a (103)-oriented CdMgSe2 surface in I-42d was studied in r2SCAN+rVV10, where its surface energy equals 0.68 J/m2.